We ran rev-vdW-DF2 on the reaction SiH4* → SiH3* + H* on Si-terminated TaSi2(10-12) precovered with 11.8 Si per nm² (1.53 nm² cell) and found that its breaking Si-H bond distance at the TS is 1.72 angstrom, its ν‡ (magnitude of the imaginary frequency, fixed slab) is 373 cm^-1, its net charge on the adsorbate at the saddle point (Bader partitioning) is -0.18 e and its ZPVE correction to the forward barrier height is -0.08 eV.

We ran rev-vdW-DF2 on the band of the Si-O stretch of OH bonded to Si (the lower in wavenumber of 2 such; one mode per cell) at the reacting site before the step O-SiHCl2* + H2O → O-SiHCl(OH)* + HCl (earlier: SiHCl3 binds at O-H and loses Cl as HCl) on amorphous SiO$_{2}$ surface with 4.1 OH groups per nm² (1.5 nm² per periodic cell) (remark: not checked against measurements; one small patch, and a learned potential made the glass) and found that its infrared band strength per cell for out-of-plane polarisation is 19 km/mol.

When the gas-phase dissociative electron attachment e⁻ + VEt3(OH) → VEt2(OH)⁻ (rearranged) + C2H5 is calculated with r2SCAN-D4//ωB97X-D3(BJ) (remark: not checked against measurements), the thermochemical threshold E$_{th}$(0 K) is 1.35 eV.

We ran ωB97X-D3(BJ) on the reactant complex of the gas-phase protolysis TaH3Cp2 + HI → TaH2Cp2I + H2 (singlet) and found that its H–H distance (bond formed in the reaction) is 1.41 angstrom and its H–H Mayer bond order (bond formed in the reaction) is 0.12.

When the surface reaction CH$_{3}$OH* → CH$_{2}$OH* + H* over Ir(111) at a Me-amd coverage of 2.5 per nm² (1.61 nm² cell, Me-amd: N,N'-dimethylacetamidinate) is calculated with rev-vdW-DF2 (remark: not checked against measurements), the energy of reaction with all species adsorbed separately is -0.05 eV.

We ran RPBE on Ga diffusion along the Σ7 (21-30)[0001] symmetric tilt grain boundary in hcp Ru (remark: the same calculation in r2SCAN missed its lab check; may depend on the cell's width) and found that its Q ∥ [0001] (incl. any defect formation) is 2.27 eV, its change in diffusion activation energy from bulk to boundary (direction of lowest activation energy) is -2.09 eV and its activation enthalpy of s·δ·D$_{gb}$ relative to volume diffusion, lowest-energy direction is -2.90 eV.

We ran rev-vdW-DF2 on the band of the twist of NH2 bonded to Hf and Si (the higher in wavenumber of 2 such; one mode per cell) at the reacting site after the step N-H* + N-HfCl3* → (N)2HfCl2* + HCl (earlier: HfCl4 binds at N-H and loses Cl as HCl) on NH$_{2}$/NH-terminated β-Si$_{3}$N$_{4}$(0001) (6.0 NH$_{2}$ nm⁻², 6.0 NH nm⁻²) (1.5 nm² per periodic cell) (remark: not checked against measurements; the product may have lower forms) and found that its infrared band strength per cell for out-of-plane polarisation is 6.4 km/mol.

We ran r2SCAN+rVV10 on the band of the torsion of OH bonded to Hf (mixed with the motion of the slab's own bonds; one mode per cell) at the reacting site before the step O-H* + MoOCl4 → O-MoOCl3* + HCl on hydroxylated ($\bar{1}$11) surface of monoclinic HfO$_{2}$ with 2.3 terminal OH/nm² and 2.3 bridging OH/nm² (1.3 nm² per periodic cell) (remark: such values missed their lab check in r2SCAN+rVV10; other bonds also changed, which the equation doesn't show; less sure, as it couples to atoms that were held) and found that its band position (harmonic approximation) is 552 cm^-1.